{"compound": "isolated Cu adatom on Cu(111) with 0.25 ML of Bi substituted into the surface layer", "method": "transition-state theory on RPBE with r2SCAN+rVV10's prefactor", "remark": "not checked against measurements; the added element's arrangement is assumed", "hop frequency per pathway in the easiest direction at 25 °C [s⁻¹]": 2.8e+06, "hop frequency per pathway in the easiest direction at 100 °C [s⁻¹]": 4.2e+07, "hop frequency per pathway in the easiest direction at 250 °C [s⁻¹]": 9.5e+08, "hop frequency per pathway in the easiest direction at 400 °C [s⁻¹]": 5.4e+09}